{"formula": "H2 N1 Tl1", "sg": "P21/m", "case": "+1.5% biaxial strain in the (001) plane, other dimensions held", "xc": "r²SCAN+rVV10", "remark": "doubtful: a control may not isolate what it is meant to, or may not be quite as described", "hole mass (harmonic mean over directions) [m_e]": 0.811, "energy relative to the unstrained cell [meV/atom]": 0.362, "mean in-plane stress, positive in tension [GPa]": 0.631}
{"formula": "C3H6N8", "sg": "P-1", "case": "at 2 GPa", "xc": "rVV10", "remark": "doubtful", "hole mass (harmonic mean over directions) [m_e]": 2.813}
{"formula": "Cl1 Ge1 H3", "sg": "Cmc21", "case": "-1% biaxial strain in the (001) plane", "xc": "HLE17", "remark": "doubtful", "hole mass (harmonic mean over directions) [m_e]": 2.222}
{"formula": "Al7 As3 P3 Sb1", "sg": "Imm2", "xc": "DFT (PBEsol)", "remark": "doubtful", "hole mass (harmonic mean over directions) [m_e]": 0.385}
{"formula": "Br2 I1 Na1", "sg": "R-3m", "xc": "r2SCAN meta-GGA", "hole mass (harmonic mean over directions) [m_e]": 1.391}
{"formula": "Ca1 Pb2 Se1 Te2", "sg": "Immm", "xc": "r2SCAN meta-GGA", "hole mass (harmonic mean over directions) [m_e]": 0.196, "shear modulus (Hill average) [GPa]": 25.77, "Young's modulus (Hill average) [GPa]": 64.77, "Poisson's ratio (Hill average)": 0.257, "longitudinal speed of sound in a polycrystal [km/s]": 3.421}
{"formula": "delafossite CuInO2", "case": "+1.12% shear strain between [0001] and [11-20]", "xc": "DFT (PBEsol)", "remark": "doubtful", "hole mass (harmonic mean over directions) [m_e]": 3.090}
{"formula": "Be2 Cd3 Te5", "sg": "R3m", "xc": "r2SCAN meta-GGA", "hole mass (harmonic mean over directions) [m_e]": 0.297}
{"formula": "Cs2InI5", "sg": "P4/mmm", "xc": "PBEsol+D3(BJ)", "remark": "doubtful", "hole mass (harmonic mean over directions) [m_e]": 0.907}
{"formula": "Bi2 Ca1 O6", "sg": "P-31m", "case": "+1% biaxial strain in the (10-10) plane", "xc": "mBJ", "hole mass (harmonic mean over directions) [m_e]": 5.138}
{"formula": "Mg1 Mn3 Se1 Te3", "sg": "Amm2", "xc": "GAM", "remark": "not the ground state", "hole mass (harmonic mean over directions) [m_e]": 0.261, "largest spin moment on one atom [μB]": 4.498}
{"formula": "Al1 B2 P2 Sb1", "sg": "P3m1", "xc": "WC", "hole mass (harmonic mean over directions) [m_e]": 0.284}
{"formula": "Be1 Cd5 S3 Se3", "sg": "P3m1", "xc": "r²SCAN+D3(BJ)", "hole mass (harmonic mean over directions) [m_e]": 0.403}
{"formula": "Ba1 O2 Pb1", "sg": "P4/mmm", "xc": "DFT (PBEsol)", "hole mass (harmonic mean over directions) [m_e]": 0.156, "shear modulus (Hill average) [GPa]": 39.78, "Young's modulus (Hill average) [GPa]": 103.7, "elastic constant C11 [GPa]": 134.0, "elastic constant C12 [GPa]": 71.92}
{"formula": "KIBr", "sg": "Cm", "xc": "DFT (PBEsol)", "remark": "doubtful", "hole mass (harmonic mean over directions) [m_e]": 0.264}
{"formula": "C10H6Ga2F4N4", "sg": "C2/m", "case": "+3% uniaxial strain along [001], other dimensions held", "xc": "HSE06+D3(BJ)", "remark": "doubtful", "hole mass (harmonic mean over directions) [m_e]": 3.038}